Computed values

Co₆BSn₂ (space group Fm3̄m), (111) surface, 4.3 Å film by DFT-PBEsol => total magnetic moment per atom 0.7 μB/atom
Li₅CuO₄ (space group C2/m), neutral vacant Cu site, 40-atom cell, from the pure elements by DFT-HSE06 (remark: doubtful: it includes the strain energy of another functional's geometry) => energy of formation 5.7 eV
VIr₂Zn (space group P4/mmm), (110) surface, 9.9 Å film by r2SCAN+SOC => DOS within ~0.2 eV of E_F 0.645 states/eV per atom
BaIn₂Ga₂ (space group I4/mmm) by DFT-r2SCAN => volume per atom 26 Å^3/atom
YAgAl (space group P6̄m2), (112̄0) surface, 11.4 Å film by r2SCAN+D3(BJ)-ATM (remark: doubtful: the cells may differ in a second way, such as a distortion that only some of them made, so their differences needn't come from the stated change) => DOS within ~0.2 eV of E_F 0.651 states/eV per atom
YPdSn (space group P31m), neutral Pd-on-Y antisite, 27-atom cell by DFT-r2SCAN => DOS within ~0.4 eV of E_F 0.473 states/eV per atom
Li₂InSbSe₄ (space group I4̄m2), (100) surface, 13.9 Å film by DFT (LDA) (remark: doubtful: it includes the strain energy of another functional's geometry) => surface energy per unit area 0.4 J/m²
TiTa5W6 (space group Immm), (001) surface, 20.3 Å film by MACE-MPA-0 (machine-learned potential) => surface energy per unit area 2.9 J/m²
YbNi4Cd (space group F-43m), Fe substituting for Ni, 1 in 16 by DFT-r2SCAN (remark: doubtful; 4f moments left out) => DOS within ~0.4 eV of E_F 0.828 states/eV per atom, total spin moment m_s of the cell 8.076 μB
VWAsP (space group Pmn21) by r2SCAN+SOC => DOS within ~0.2 eV of E_F 0.572 states/eV per atom
KBiSTe (space group R3m), (11-20) surface, 4.3 Å film by PET-OMAD-S (machine-learned potential) => surface energy per unit area 0.2 J/m²
MgZn3Se3Te (space group P3m1) by DFT-HSE06 => enthalpy of formation -0.9 eV atom⁻¹
tin arsenide (SnAs) (space group R3m), two-dimensional crystal, 1 layer by rVV10 => electron affinity (EA) 4.4 eV
NaCuZrTe₃ (space group Pnma), (001) surface, 16.3 Å film by DFT-HSE06 => VBM depth below vacuum 5.0 eV
Pd₅AuIn₆ (space group P2/m), (001) surface, 14.0 Å film by DFT-PBEsol => DOS within ~0.2 eV of E_F 0.365 states/eV per atom
Ga₂Al₂P₃As (space group P1), neutral Ga antisite on the P site (site 6 of 6), 32-atom cell by PBEsol+D3(BJ) (remark: doubtful: the moment doesn't fit the electron count, so bands are partly filled on this k-mesh) => total spin moment m_s of the cell 1.169 μB, largest local magnetic moment (spin contribution) 0.146 μB
CeCoC2 (space group Cc), (010) surface, 7.8 Å film by r2SCAN+rVV10 (remark: doubtful: it includes the strain energy of another functional's geometry) => surface energy per unit area 1.7 J/m²
RuIr3 (space group Pm-3m), (111) surface, 11.0 Å film by DFT-PBEsol => calculated E_g 0.0 eV
Mg2Cd3SSe4 (space group R3m), (11-20) surface, 8.4 Å film by DFT-HSE06 => electron affinity (EA) 3.7 eV
GdTl₉Te₆ (space group I4/m), Cd dopant on a Tl site (9-fold site), 1 in 18 by DFT-PBEsol => length of lattice vector a 8.773 Å, lattice parameter c 13.00 Å, mean distance between the dopant and its 9 nearest neighbours 3.336 Å, ΔV_atom/V_atom -0.405 %
Pd₂CuAl₄ (space group P4/mmm), In dopant on an Al site, 1 in 16 by HISS => DOS within ~0.4 eV of E_F 0.248 states/eV per atom
ZrTaRu (space group I4mm) by r2SCAN+SOC => DOS within ~0.2 eV of E_F 0.366 states/eV per atom, mean Fermi velocity ⟨v_F⟩ 5.919 10⁵ m/s
WMo₂Ru₃ (space group P6̄m2), (112̄0) surface, 6.9 Å film by GAM => DOS within ~0.2 eV of E_F 1.276 states/eV per atom
MgPtSn (space group P6̄2m) by DFT-r2SCAN => DOS within ~0.2 eV of E_F 0.307 states/eV per atom
BaSrPt (space group P3m1), (112̄0) surface, 8.8 Å film by DFT-PBEsol => DOS within ~0.2 eV of E_F 0.341 states/eV per atom
Cu₂Mo₂O₇ (space group P1̄) by CAM-B3LYP => calculated E_g 4.0 eV
Zr₄CuN₂ (space group P2₁/m), Hf dopant on a Zr site (16-fold site), 1 in 16 by SOGGA => DOS within ~0.4 eV of E_F 0.519 states/eV per atom
Mg₃Ga (space group P6̄m2), (112̄0) surface, 7.9 Å film by OFR2 (remark: doubtful) => DOS within ~0.2 eV of E_F 0.379 states/eV per atom
D022 vanadium trialuminide, Li dopant on a vanadium site, 1 in 9 by r2SCAN+SOC => energy of substitution 1.6 eV
Nb2Co2Al (space group C2/m) by DFT-PBEsol => calculated E_g 0.0 eV
TaSn2S4Se2 (space group C2/m) by vdW-DF => DOS within ~0.4 eV of E_F 0.265 states/eV per atom
ErCoSi₂ (space group Cmcm) by HISS => total magnetic moment per atom 0.8 μB/atom